Computed values

formula; space group; system; method; remark; ionization potential [eV]
BaTiO3(100) surface; No. 12; 12.9 Å film; DFT-HSE06; -; 6.0
VPtSe4; -; P substituting for Se (site 3 of 4) in a sheet, 6.25% P; DFT (LDA); doubtful; 5.1
Ba2Au2Sn; Immm; (010) surface, 6.4 Å film; DFT-PBEsol; -; 3.0
YS2(010) surface; No. 12; 6.4 Å film; DFT-PBEsol; -; 4.7